DFT results

Si impurity at the coincidence-matched Mo(110)/bilayer-graphene heterointerface (solute coverage of one atom per 1.12 nm², surface unit cells matched 16:22, relative rotation 6.2°, -0.1% and -2.6% strain on graphene) was studied in r2SCAN+rVV10 (remark: not checked against measurements; an idealized interface, with no sites tried inside the graphene), where its free-surface segregation energy from a substitutional site in bulk Mo (negative if bound) (solute on the graphene fracture surface) equals 4.63 eV. copper at the coincidence-lattice interface of molybdenum (110) with the nitrogen-terminated (0001) face of WC-type TaN (1.05 nm² of interface per solute atom, surface cell ratio 15:14, relative rotation 0.4°, residual TaN strain 1.4% / -0.7%) was studied in r2SCAN meta-GGA (remark: not checked against measurements; an idealized interface, with no sites tried inside the TaN; the fracture surfaces are metastable), where its free-surface segregation energy, solute on the TaN fracture surface, referenced to a substitutional site in bulk molybdenum (negative if bound) equals -0.65 eV. Within r2SCAN meta-GGA, Sc impurity at the bcc-Mo Σ13(431)[-111] STGB (one impurity atom per 1.01 nm²) (remark: not checked against measurements) is found to have a FS segregation energy with the solute staying at the site exposed by cleavage, substitutional site in bulk Mo as zero (negative = bound) of -1.10 eV.